Calculated properties

Crystal  Symmetry  System  Functional  Atomic volume [Å³ per atom]
Zn7CaO12  Im-3  +2% biaxial strain in the (001) plane  GGA-PBEsol  10